## Sc2Pd5Cu (space group Pbam, #55)
r2SCAN results
density of electronic states at εF: 0.21 per eV per atom